Simulation summary

With r2SCAN+rVV10, we obtain for initially bare tetragonal SrTiO3(001), TiO2-ended, after replacing 9.9 O per nm² by S (lateral cell area of 1.21 nm²) (remark: a rebuilt layer, which a real surface needn't reach; from a provisional projection) a mean ICOHP of the intact back bonds to O before the modification (surface Ti bonded to 1 S of the added atoms) of -4.53 eV and a mean ICOHP of the intact back bonds to O after the modification (surface Ti bonded to 1 S of the added atoms) of -4.58 eV.